DFT results

DFT (r2SCAN) gives HfZr₃Fe₄ [P4/mmm] a d ln μ/d ln V of the magnetic moment μ of 3.61 and a K of 130 GPa.
DFT (r2SCAN) gives La₂NiGa [P2₁/m] a Fermi-level density of states of 0.83 per eV per atom.